Calculated properties

| formula | system | theory | remark | result |
|---|---|---|---|---|
| clean Si(001)-2×1 | band of the rock of PH2 bonded to Si (one mode per cell) at the reacting site after the step PH3(g) → PH2* + H* (at the two atoms of one dimer (bare Si and bare Si)), 2.4 nm² cell | r2SCAN+rVV10 | not checked against measurements; this method's intensities are noisy on Si and Ge, and weak ones by twofold or more; the product may have lower forms | infrared intensity (per cell, field normal to the surface) 2.6 km/mol |
| the aqueous equilibrium [Cu(C2HO4)(H2O)2] ⇌ [Cu(C2O4)(H2O)]⁻ + H2O + H⁺ | ligand, in any protonation state: oxalate | r2SCAN-D4/SMD//B3LYP-D4 with no outer waters and a literature proton hydration energy | the same calculation in ωB97M-V/SMD missed its lab check; the method's mean absolute error on like measurements is 4.0 log units | pKa at 25 °C 2.9 |
| HI* on Al/Ni-terminated NiAl(110) | - | rev-vdW-DF2 | this method missed its lab check; some starts fell apart, so it may be short-lived | adsorption energy (negative if bound) -0.36 eV |
| reaction Ru(C2H5)Cp(CO)2* + H* → RuCp(CO)2* + C2H6* on Ru(10-15) | - | harmonic transition-state theory on RPBE//rev-vdW-DF2 | a much lower path may exist | log10 of the forward rate constant in s⁻¹ (200 °C, per site at unit coverages) 0.8; log10 of the forward rate constant in s⁻¹ (300 °C, per site at unit coverages) 3.0; log10 of the forward rate constant in s⁻¹ (400 °C, per site at unit coverages) 4.6; log10 of the backward rate constant in s⁻¹ (300 °C, per site at unit coverages) -15.1 |